Crystal  Space group  Case  Functional  Remark  Result
ordered TaW₀.₅Mo₀.₅Se₄  P1  sulfur-on-selenium substitution (S_Se) (site 7 of 8), 1-in-16 replacement  PET-MAD-S 1.6 (machine-learned potential)  doubtful: it includes the strain energy of another functional's geometry  substitution energy E_sub -0.40 eV
Mo2S3Te  -  W substituting for Mo (next to 4 S and 2 Te) in a sheet, 1 in 12  HSE  doubtful  CBM depth below vacuum 4.53 eV
MgYCu  Pbcm  aluminum-on-magnesium substitution (Al_Mg), 1-in-8 replacement  r²SCAN  -  substitution energy E_sub -0.73 eV
LaSc₃Co₄Ge₂Si₂  I4mm  -  r²SCAN  -  aggregate shear-wave velocity V_S 2.764 km/s; Debye temperature Θ_D from the average sound velocity 356.2 K
Ca₄Ni₃Bi₈  P-4m2  neutral missing nickel atom (v_Ni) (site 3 of 3), 30-atom cell, chemical potentials of the pure elements  HSE  doubtful: it includes the strain energy of another functional's geometry  ΔE_f 0.16 eV
MgLaZn(10-10)  P-62m  19.1 Å thick film  GGA-PBEsol  -  work function Φ 2.85 eV
Ba₄AsBr₅(100)  Immm  7.3 Å thick film  r2SCAN+rVV10  -  work function Φ 2.91 eV
δ′-dititanium nitride(101)  -  3.7 Å thick film  HISS  doubtful: it includes the strain energy of another functional's geometry  specific surface energy 2.63 J/m2